When Rb2Tl3AgO2S (Pmm2) is calculated with r2SCAN (remark: doubtful: the cell and its end members may not have kept one structure), the enthalpy of mixing ΔH_mix from the P4/mmm end members Rb5AgO2S and Tl5AgO2S is -8.858 meV/atom.